Calculated properties

[r²SCAN] TiTa3Mn2 (P4/mmm): Ti 3d partial density of states at the Fermi level per eV per Ti atom = 0.84, Ta 5d partial density of states at the Fermi level per eV per Ta atom = 0.43, Mn 3d partial density of states at the Fermi level per eV per Mn atom = 0.32
[r²SCAN] Sc6ZnP2S3 (C2/m, No. 12): Sc 3d partial density of states at the Fermi level per eV per Sc atom = 0.52, Zn 3d partial density of states at the Fermi level per eV per Zn atom = 0.007, P 3p partial density of states at the Fermi level per eV per P atom = 0.074, S 3p partial density of states at the Fermi level per eV per S atom = 0.066
[r²SCAN] La2Au9Zn3 (C222, No. 21): La 5d partial density of states at the Fermi level per eV per La atom = 0.81, La 4f partial density of states at the Fermi level per eV per La atom = 0.11, Au 5d partial density of states at the Fermi level per eV per Au atom = 0.053, Zn 3d partial density of states at the Fermi level per eV per Zn atom = 0.004
[r²SCAN] Ca2Pd2Ag (Immm): Ca 3d partial density of states at the Fermi level per eV per Ca atom = 0.22, Pd 4d partial density of states at the Fermi level per eV per Pd atom = 0.11, Ag 4d partial density of states at the Fermi level per eV per Ag atom = 0.039
[r²SCAN] VW5Mo4 (P4/mmm, No. 123): V 3d partial density of states at the Fermi level per eV per V atom = 0.67, W 5d partial density of states at the Fermi level per eV per W atom = 0.33, Mo 4d partial density of states at the Fermi level per eV per Mo atom = 0.37
[r²SCAN] Y2ScZr (P4mm, No. 99): Y 4d partial density of states at the Fermi level per eV per Y atom = 1.29, Sc 3d partial density of states at the Fermi level per eV per Sc atom = 0.86, Zr 4d partial density of states at the Fermi level per eV per Zr atom = 1.01
[r²SCAN] RuPt5 (P4/mmm, No. 123): Ru 4d partial density of states at the Fermi level per eV per Ru atom = 1.53, Pt 5d partial density of states at the Fermi level per eV per Pt atom = 1.22
[r²SCAN] Y4CrGa12 (Im-3m): Y 4d partial density of states at the Fermi level per eV per Y atom = 0.43, Cr 3d partial density of states at the Fermi level per eV per Cr atom = 0.63, Ga 4s partial density of states at the Fermi level per eV per Ga atom = 0.042, Ga 4p partial density of states at the Fermi level per eV per Ga atom = 0.22
[r²SCAN] La2RuIr3Si4 (P-4m2, No. 115): La 5d partial density of states at the Fermi level per eV per La atom = 0.64, La 4f partial density of states at the Fermi level per eV per La atom = 0.080, Ru 4d partial density of states at the Fermi level per eV per Ru atom = 0.41, Ir 5d partial density of states at the Fermi level per eV per Ir atom = 0.38, Si 3p partial density of states at the Fermi level per eV per Si atom = 0.35
[r²SCAN] SrFe2Ge2 (C2/m): Sr 4d partial density of states at the Fermi level per eV per Sr atom = 0.17, Fe 3d partial density of states at the Fermi level per eV per Fe atom = 0.63, Ge 4s partial density of states at the Fermi level per eV per Ge atom = 0.014, Ge 4p partial density of states at the Fermi level per eV per Ge atom = 0.17
[r²SCAN] MgNiSn (Pnma): Ni 3d partial density of states at the Fermi level per eV per Ni atom = 0.47, Sn 5s partial density of states at the Fermi level per eV per Sn atom = 0.047, Sn 5p partial density of states at the Fermi level per eV per Sn atom = 0.51
[r²SCAN] U2Co3Si (P6_3/mmc, No. 194): U 6d partial density of states at the Fermi level per eV per U atom = 0.24, U 5f partial density of states at the Fermi level per eV per U atom = 1.45, Co 3d partial density of states at the Fermi level per eV per Co atom = 0.39, Si 3p partial density of states at the Fermi level per eV per Si atom = 0.18
[r²SCAN] Ba2Ag7Ga2 (C2/m, No. 12): Ba 5d partial density of states at the Fermi level per eV per Ba atom = 0.67, Ag 4d partial density of states at the Fermi level per eV per Ag atom = 0.050, Ga 4s partial density of states at the Fermi level per eV per Ga atom = 0.075, Ga 4p partial density of states at the Fermi level per eV per Ga atom = 0.74
[r²SCAN] CaNiGeN (P4/nmm, No. 129): Ca 3d partial density of states at the Fermi level per eV per Ca atom = 0.092, Ni 3d partial density of states at the Fermi level per eV per Ni atom = 0.34, Ge 4s partial density of states at the Fermi level per eV per Ge atom = 0.046, Ge 4p partial density of states at the Fermi level per eV per Ge atom = 0.29, N 2p partial density of states at the Fermi level per eV per N atom = 0.19
[r²SCAN] Cu3Hf3S8 (R-3m, No. 166): Cu 3d partial density of states at the Fermi level per eV per Cu atom = 0.48, Hf 5d partial density of states at the Fermi level per eV per Hf atom = 0.085, S 3p partial density of states at the Fermi level per eV per S atom = 0.23
[r²SCAN+rVV10] LaZrSe3 (Cmcm, No. 63): La 5d partial density of states at the Fermi level per eV per La atom = 0.22, La 4f partial density of states at the Fermi level per eV per La atom = 0.12, Zr 4d partial density of states at the Fermi level per eV per Zr atom = 1.11, Se 4p partial density of states at the Fermi level per eV per Se atom = 0.052
[r²SCAN+rVV10] La6CoTe2 (P-62m, No. 189): La 5d partial density of states at the Fermi level per eV per La atom = 0.80, La 4f partial density of states at the Fermi level per eV per La atom = 0.096, Co 3d partial density of states at the Fermi level per eV per Co atom = 0.47, Te 5s partial density of states at the Fermi level per eV per Te atom = 0.012, Te 5p partial density of states at the Fermi level per eV per Te atom = 0.075
[r²SCAN] Y2TaIr4Ge3 (P-4m2, No. 115): Y 4d partial density of states at the Fermi level per eV per Y atom = 0.65, Ta 5d partial density of states at the Fermi level per eV per Ta atom = 1.07, Ir 5d partial density of states at the Fermi level per eV per Ir atom = 0.36, Ge 4s partial density of states at the Fermi level per eV per Ge atom = 0.044, Ge 4p partial density of states at the Fermi level per eV per Ge atom = 0.31
[r²SCAN] La5Ni2Sb (I4/mcm, No. 140): La 5d partial density of states at the Fermi level per eV per La atom = 0.95, La 4f partial density of states at the Fermi level per eV per La atom = 0.10, Ni 3d partial density of states at the Fermi level per eV per Ni atom = 0.35, Sb 5s partial density of states at the Fermi level per eV per Sb atom = 0.033, Sb 5p partial density of states at the Fermi level per eV per Sb atom = 0.16
[r²SCAN] VRhPd (Cmcm, No. 63): V 3d partial density of states at the Fermi level per eV per V atom = 1.08, Rh 4d partial density of states at the Fermi level per eV per Rh atom = 0.43, Pd 4d partial density of states at the Fermi level per eV per Pd atom = 0.29
[r²SCAN+rVV10] AuSnTe (P2_13, No. 198): Au 5d partial density of states at the Fermi level per eV per Au atom = 0.17, Sn 5s partial density of states at the Fermi level per eV per Sn atom = 0.13, Sn 5p partial density of states at the Fermi level per eV per Sn atom = 0.19, Te 5s partial density of states at the Fermi level per eV per Te atom = 0.021, Te 5p partial density of states at the Fermi level per eV per Te atom = 0.49
[r²SCAN] La4PtS7 (C2/m, No. 12): La 5d partial density of states at the Fermi level per eV per La atom = 0.024, La 4f partial density of states at the Fermi level per eV per La atom = 0.016, Pt 5d partial density of states at the Fermi level per eV per Pt atom = 0.84, S 3p partial density of states at the Fermi level per eV per S atom = 0.16
[r²SCAN] Ca3Au4Sn (R-3m, No. 166): Ca 3d partial density of states at the Fermi level per eV per Ca atom = 0.42, Au 5d partial density of states at the Fermi level per eV per Au atom = 0.052, Sn 5s partial density of states at the Fermi level per eV per Sn atom = 0.035, Sn 5p partial density of states at the Fermi level per eV per Sn atom = 0.76
[r²SCAN] VNi7As2 (I4/mmm, No. 139): V 3d partial density of states at the Fermi level per eV per V atom = 1.40, Ni 3d partial density of states at the Fermi level per eV per Ni atom = 0.51, As 4s partial density of states at the Fermi level per eV per As atom = 0.037, As 4p partial density of states at the Fermi level per eV per As atom = 0.36